DFT (r2SCAN) run on amorphous InGaZnO4 with an O vacancy, mean across O sites with 3 In in the first coordination shell (remark: a learned potential made the glass; not checked against measurements) finished: relative site energy versus the average O site (q = +2) = 0.05 eV